Computed values

tantalum chromium oxide (Ta2Cr2O11) (R-3m, #166), two-dimensional (2D) nanosheet, 1 layer by N12-SX -> ionization potential 9.5 eV
In5P4Sb(010) slab (Cm, #8), 8.5 Å film by MS-B86bl -> ionization potential 5.0 eV
orthorhombic perovskite ZnGeO3(001) slab, 10.0 Å film by PBEsol -> ionization potential 7.1 eV
ScSeS (P-1), (110) surface, 11.5 Å film by r²SCAN+SOC -> ionization potential 6.1 eV
wolframite-type GaTaO4(001) slab, 12.4 Å film by SCAN+rVV10 -> ionization potential 7.2 eV
lithium rhenium bromide (Li2ReBr6) (P-31m, #162), two-dimensional (2D) nanosheet, 1 layer by HSE06 (remark: not the ground state) -> ionization potential 7.4 eV
RbGeSbBr6(11-20) slab (P312, #149), 7.2 Å film by PBEsol -> ionization potential 6.1 eV
sodium lead iridium hydride (NaPbIrH6) (F-43m, #216), (110)-oriented surface, 10.4 Å film by r2SCAN -> ionization potential 5.0 eV